First-principles data

formula  symmetry  theory  remark  U$_2$Co$_2$Sn–U$_2$Pt$_2$Sn mixing energy (P4/mbm endmembers as reference) [meV/atom]
U4Co3PtSn2  Amm2  SevenNet-0 (machine-learned potential)  doubtful: the cell and its end members may not have kept one structure  27.88